Calculated properties

r2SCAN+rVV10 predicts that NaAg2Cl4 (space group Imma) has a mean Bader atomic volume of sodium of 8.6 Å3, a mean Bader atomic volume of silver of 17.9 Å3 and a mean Bader atomic volume of chlorine of 26.9 Å3. r2SCAN+U predicts that Ag3Ni2PtO6 (space group C2/m) has a mean Bader atomic volume of silver of 18.2 Å3, a mean Bader atomic volume of nickel of 8.4 Å3, a mean Bader atomic volume of platinum of 12.1 Å3 and a mean Bader atomic volume of oxygen of 10.7 Å3. r2SCAN+rVV10 predicts that Ag2BiInS4 (space group Pmn21) has a mean Bader atomic volume of silver of 22.2 Å3, a mean Bader atomic volume of bismuth of 25.9 Å3, a mean Bader atomic volume of indium of 18.6 Å3 and a mean Bader atomic volume of sulfur of 27.6 Å3. r2SCAN gives Pt5InSi (space group P4/mmm) a mean Bader atomic volume of platinum of 18.2 Å3, a mean Bader atomic volume of indium of 12.9 Å3 and a mean Bader atomic volume of silicon of 7.3 Å3. r2SCAN gives Sr3Ag2Zn4 (space group C2/m) a mean Bader atomic volume of strontium of 20.9 Å3, a mean Bader atomic volume of silver of 31.5 Å3 and a mean Bader atomic volume of zinc of 26.4 Å3. r2SCAN gives CuPdS2 (space group Pmna) a mean Bader atomic volume of copper of 13.5 Å3, a mean Bader atomic volume of palladium of 19.4 Å3 and a mean Bader atomic volume of sulfur of 20.2 Å3. r2SCAN+rVV10 gives Rb2SrMgBi2 (space group Pmc21) a mean Bader atomic volume of rubidium of 30.5 Å3, a mean Bader atomic volume of strontium of 22.6 Å3, a mean Bader atomic volume of magnesium of 10.2 Å3 and a mean Bader atomic volume of bismuth of 63.7 Å3. r2SCAN gives SrLaAuSi3 (space group Fmmm) a mean Bader atomic volume of strontium of 18.7 Å3, a mean Bader atomic volume of lanthanum of 23.2 Å3, a mean Bader atomic volume of gold of 28.3 Å3 and a mean Bader atomic volume of silicon of 22.6 Å3. r2SCAN gives ScHf4N4 (space group I4/m) a mean Bader atomic volume of scandium of 10.8 Å3, a mean Bader atomic volume of hafnium of 13.8 Å3 and a mean Bader atomic volume of nitrogen of 12.5 Å3. r2SCAN predicts that Sr2AgAu3Al4 (space group P-4m2) has a mean Bader atomic volume of strontium of 18.8 Å3, a mean Bader atomic volume of silver of 25.8 Å3, a mean Bader atomic volume of gold of 35.3 Å3 and a mean Bader atomic volume of aluminum of 10.9 Å3. r2SCAN+rVV10 gives C26H26F2O2Ti (space group C2) a mean Bader atomic volume of titanium of 8.1 Å3, a mean Bader atomic volume of hydrogen of 6.5 Å3, a mean Bader atomic volume of carbon of 10.5 Å3, a mean Bader atomic volume of oxygen of 13.8 Å3 and a mean Bader atomic volume of fluorine of 14.9 Å3. r2SCAN+U gives MnFe(PO4)2 (space group P21/m) a mean Bader atomic volume of manganese of 8.3 Å3, a mean Bader atomic volume of iron of 7.9 Å3, a mean Bader atomic volume of phosphorus of 2.7 Å3 and a mean Bader atomic volume of oxygen of 14.4 Å3.